TiGe$_2$TeF$_6$ in P1; r²SCAN+D4; volumetric mass density: 3.86 g cm⁻³; formation energy with respect to competing phases: 81 meV atom⁻¹
HfGe in Fm$\bar{3}$m; r2SCAN; volumetric mass density: 10.53 g cm⁻³; atomization energy per atom: 5.85 eV per atom; density of states at the Fermi level: 0.208 per eV per atom
RbBrO$_3$ in R3m; r²SCAN+rVV10; volumetric mass density: 4.12 g cm⁻³; formation energy with respect to competing phases: 97 meV atom⁻¹; atomization energy per atom: 2.91 eV per atom
AuInSiTe$_4$ in I$\bar{4}$; r2SCAN; volumetric mass density: 6.07 g cm⁻³; formation energy with respect to competing phases: 40 meV atom⁻¹; atomization energy per atom: 3.01 eV per atom
SnAs in I4mm; r²SCAN+rVV10; volumetric mass density: 6.55 g cm⁻³; formation energy with respect to competing phases: -13 meV atom⁻¹; atomization energy per atom: 3.36 eV per atom; density of states at the Fermi level: 0.25 per eV per atom
Sr4YbS5 in I4/m; r2SCAN; volumetric mass density: 4.30 g cm⁻³; atomization energy per atom: 4.84 eV per atom; density of states at the Fermi level: 0.265 per eV per atom
ThSbTe$_2$ in Cmcm; PBEsol; volumetric mass density: 8.35 g cm⁻³; density of states at the Fermi level: 0.27 per eV per atom
YScC in R3m; r2SCAN; volumetric mass density: 3.97 g cm⁻³; formation energy with respect to competing phases: 36 meV atom⁻¹; atomization energy per atom: 5.72 eV per atom; density of states at the Fermi level: 0.39 per eV per atom